Simulation summary

optB88-vdW//r2SCAN+rVV10 predicts that Mo(CO)6 adsorbed on aminated monoclinic HfO2(001) surface with 3.8 NH2 and 3.8 OH groups per nm² (all in bridging sites) (1.06 nm² cell) (remark: not checked against measurements; the slab has a lower form) has a non-dissociative adsorption energy (negative if bound) of -0.66 eV.

rev-vdW-DF2//r2SCAN+rVV10 predicts that tricarbonyl(1,3-cyclohexadiene)ruthenium adsorbed on a full inhibitor layer of butanethiol (bound by BuSH → C4H9S* + ½ H2; 6.1 per nm²), less one molecule per cell, on Cu(111) (clean surface) (1.48 nm² cell) (remark: not checked against measurements) has a non-dissociative adsorption energy (negative if bound) of -0.50 eV.

ωB97M-V//r2SCAN+rVV10 predicts that tetrakis(dimethylamido)zirconium adsorbed on a full inhibitor layer of acetylacetone (enol) (bound by Hacac + OH* → C5H7O2* + H2O; 3.0 per nm²), less one molecule per cell, on hydroxylated monoclinic ZrO2(-111), with 4.5 bridging OH per nm² (1.33 nm² cell) (remark: not checked against measurements; the reference layer relaxed to a lower form) has a non-dissociative adsorption energy (negative if bound) of -1.20 eV.

r2SCAN+rVV10 predicts that H2 adsorbed on a full inhibitor layer of butylphosphonic acid (bound by BuPO3H2 + OH* → PC4H10O3* + H2O; 1.4 per nm²) on amorphous WO3, OH coverage 4.1 nm⁻² (native WOx model) (1.46 nm² cell) (remark: this method missed its lab check on layers' densities and losses; one patch of a glass that a learned potential made) has a non-dissociative adsorption energy (negative if bound) of -0.10 eV.

optB88-vdW//r2SCAN+rVV10 gives bis(ethylcyclopentadienyl)ruthenium adsorbed on a full inhibitor layer of (dimethylamino)trimethylsilane (bound by SiMe3(NMe2) → SiC3H9* + C2H6N*; 1.1 per nm²), less one molecule per cell, on 0.25 ML O(hcp)/Ru(0001) in the (2×2) phase (1.76 nm² cell) (remark: not checked against measurements) a non-dissociative adsorption energy (negative if bound) of -1.46 eV.

r2SCAN+rVV10 gives (cyclopentadienyl)tris(dimethylamido)hafnium adsorbed on β-Si3N4(0001) with Si-H and NH surface densities of 6.0 and 6.0 nm⁻² (1.50 nm² cell) (remark: not checked against measurements) a non-dissociative adsorption energy (negative if bound) of -0.77 eV.

r2SCAN+rVV10 predicts that (ethylcyclopentadienyl)(pyrrolyl)ruthenium adsorbed on a full inhibitor layer of acetylacetone (enol) (bound by Hacac → C5H7O2* + ½ H2; 3.4 per nm²) on clean TiN (100) facet (1.78 nm² cell) (remark: not checked against measurements; its electronic state is in doubt) has a non-dissociative adsorption energy (negative if bound) of -0.58 eV.

RPBE//r2SCAN+rVV10 gives H2 adsorbed on a full inhibitor layer of pyridine (bound by pyridine → C5H4N* + ½ H2; 4.2 per nm²) on Pt(111) (clean surface) (1.67 nm² cell) (remark: r2SCAN+rVV10 missed its lab check on layers' densities and losses) a non-dissociative adsorption energy (negative if bound) of 0.08 eV.